First-principles data

Formula; Space group; Theory; Remark; Average electron effective mass [mₑ]
ZnBi₂TiO₆; R3, no. 146; r2SCAN+D3(BJ)-ATM; -; 1.39
LiNb3O8; Cm; PBEsol; doubtful; 2.92
GaB₃N₂As₂; Imm2, no. 44; r2SCAN+D3(BJ); -; 0.60
Zn₆S₅Te; Cm, no. 8; PBEsol; -; 0.15
InBN₂; P-4m2, no. 115; r2SCAN; -; 0.18
CuCd₂GaS₄; I-4, no. 82; PBEsol; -; 0.10
CaMg₂Se₃; Immm, no. 71; PBEsol; -; 0.17
RbNa₂TaSe₄; I-42m, no. 121; optB88-vdW; -; 1.01